Simulation summary

Interstitial P in TaC (Fm-3m) (P takes a site of C and pushes that atom out, under 1 bar each of PH3 and H2, if no compound forms) was studied in RPBE on rescaled r²SCAN geometries (remark: not checked against measurements; the small cell strains the interstitial, raising its energy), where its log₁₀ solubility of P (P/host atomic ratio) at 100 °C equals -92.9, its log₁₀ solubility of P (P/host atomic ratio) at 400 °C equals -50.9 and its log₁₀ solubility of P (P/host atomic ratio) at 800 °C equals -31.2. Within RPBE on rescaled r²SCAN geometries, P in an interstitial position (P_i) in titanium carbide (Fm-3m) (P takes a site of C and pushes that atom out, under 1 bar of P2, if no compound forms) (remark: not checked against measurements; the lowest interstitial has a host atom off its site, which may take a high barrier to reach; in the undisturbed crystal it would dissolve less, bind to vacancies more strongly and perhaps move faster) is found to have a log₁₀ solubility of P (P/host atomic ratio) at 100 °C of -47.8, a log₁₀ solubility of P (P/host atomic ratio) at 400 °C of -28.3 and a log₁₀ solubility of P (P/host atomic ratio) at 800 °C of -19.2. P trapped at a vacancy in tantalum (Im-3m) (vacancies in equilibrium, under 1 bar each of PH3 and H2, if no compound forms) was studied in PBEsol on rescaled r²SCAN geometries (remark: not checked against measurements; beyond the dilute limit, so only a formal value), where its log₁₀ solubility of P (P/host atomic ratio) at 100 °C equals 10.6, its log₁₀ solubility of P (P/host atomic ratio) at 400 °C equals 6.6 and its log₁₀ solubility of P (P/host atomic ratio) at 800 °C equals 5.0. Within PBEsol on rescaled r²SCAN geometries, P in an interstitial position (P_i) in rhodium aluminide (Pm-3m) (under 1 bar of P2, if no compound forms) (remark: not checked against measurements; the small cell strains the interstitial, raising its energy) is found to have a log₁₀ solubility of P (P/host atomic ratio) at 100 °C of -63.1, a log₁₀ solubility of P (P/host atomic ratio) at 400 °C of -36.9 and a log₁₀ solubility of P (P/host atomic ratio) at 800 °C of -24.7. Within r²SCAN on rescaled RPBE geometries, P trapped at a vacancy in cobalt (P6_3/mmc) (ferromagnetic, vacancies in equilibrium, under 1 bar of P2, if no compound forms) (remark: not checked against measurements; this functional tends to overestimate metals' moments; beyond the dilute limit, so only a formal value) is found to have a log₁₀ solubility of P (P/host atomic ratio) at 100 °C of 15.5, a log₁₀ solubility of P (P/host atomic ratio) at 400 °C of 6.8 and a log₁₀ solubility of P (P/host atomic ratio) at 800 °C of 2.9. Within RPBE on rescaled r²SCAN geometries, P in an interstitial position (P_i) in iridium oxide (P4_2/mnm) (under 1 bar each of PH3 and H2, if no compound forms) (remark: not checked against measurements) is found to have a log₁₀ solubility of P (P/host atomic ratio) at 100 °C of -28.3, a log₁₀ solubility of P (P/host atomic ratio) at 400 °C of -15.7 and a log₁₀ solubility of P (P/host atomic ratio) at 800 °C of -9.7. Within r2SCAN, P trapped at a vacancy in Al (Fm-3m) (vacancies in equilibrium, under 1 bar each of PH3 and H2, if no compound forms) (remark: not checked against measurements; beyond the dilute limit, so only a formal value) is found to have a log₁₀ solubility of P (P/host atomic ratio) at 800 °C of -0.2. Interstitial P in Ni3Si (Pm-3m) (under 1 bar of P2, if no compound forms) was studied in RPBE on rescaled r²SCAN geometries (remark: not checked against measurements; the small cell strains the interstitial, raising its energy), where its log₁₀ solubility of P (P/host atomic ratio) at 100 °C equals -29.1, its log₁₀ solubility of P (P/host atomic ratio) at 400 °C equals -18.0 and its log₁₀ solubility of P (P/host atomic ratio) at 800 °C equals -12.8.